Simulation summary

We ran r2SCAN on tetragonal YNbO$_{2}$Se$_{2}$ in P$\bar{4}$m2, No. 115 and found that its calculated band gap is 0.17 eV.
We ran HSE06@PBE on monoclinic GeSiAs$_{2}$O in Cc, No. 9 (remark: doubtful: the step to a band edge, which was taken from another method's bands, may not hold here) and found that its calculated band gap is 1.31 eV.
When trigonal SnSi$_{2}$CGe$_{2}$ in P3m1, No. 156 ((0001) biaxial strain, ε$_{∥}$ = +2%, ε$_{⊥}$ = 0) is calculated with PBEsol, the calculated band gap is 0.00 eV.
We ran HSE06@PBE on Pb2HgB2O6 in R-3m and found that its calculated band gap is 3.06 eV.